Computed values

[DD-RSH-CAM] rutile GeO2 (space group P42/mnm), Er on Ge's site: nearest-neighbour Er–O distance, charge state +1 = 2.03 Å, off-center displacement of Er (charge state +1) = 0.39 Å, nearest-neighbour Er–O distance, charge state 0 = 2.03 Å, off-center displacement of Er (charge state 0) = 0.29 Å, nearest-neighbour Er–O distance, charge state -1 = 2.12 Å, off-center displacement of Er (charge state -1) = 0.02 Å